Simulation summary

Within r2SCAN, MnSc2TeO8 (Cmmm, no. 65) (alternating spin-up and spin-down (110) planes) is found to have a largest on-site spin moment of 2.872 μ_B, a median ħω of optical transitions of 6.455 eV and an energy relative to the FM-initialized state of -2.86 meV per Mn atom. Within r2SCAN, Mn2PbF6 (P-31m, no. 162) (alternating spin-up and spin-down (11-20) planes) is found to have a largest on-site spin moment of 4.605 μ_B and an energy relative to the FM-initialized state of 2.56 meV per Mn atom.